Simulation summary

Task: estimate the GGA-PBEsol result for the band of the Si-O stretch of OH bonded to Si (mixed with the motion of the slab's own bonds; the lower in wavenumber of 2 such; one mode per cell) at the reacting site after the step O-SiMe3* + HfCl4 → O-HfCl3* + SiMe3Cl (earlier: SiMe3(NMe2) binds at O-H and loses NMe2 as HNMe2) on α-cristobalite SiO₂(101) with a single-silanol density of 4.9 nm⁻² (slab model with a cell area of 1.6 nm²) (remark: such values missed their lab check in r2SCAN+rVV10; the product may have lower forms).
Answer: ω_harm 911 1/cm